{"compound": "In2Zn3K4Sb3", "space_group": "P3m1", "method": "r2SCAN+rVV10", "incompressibility [GPa]": 25}
{"compound": "PdMgBiRbO6", "space_group": "P312", "method": "r2SCAN+rVV10", "incompressibility [GPa]": 56}